First-principles data

Within r²SCAN, Co3GaNb2 (10-11) (P6_3/mmc) is found to have a surface energy of 2.62 J/m2.
Fe3Sn4 (1 1 2) (C2/m) was studied in r²SCAN, where its surface energy equals 1.00 J/m2.
The (132) surface of Ir3Zn2Si (Cmmm) was studied in r²SCAN, where its surface energy equals 1.93 J/m2.
In3Mn (2 1 1) (P4_2/mnm) was studied in r²SCAN, where its surface energy equals 0.71 J/m2.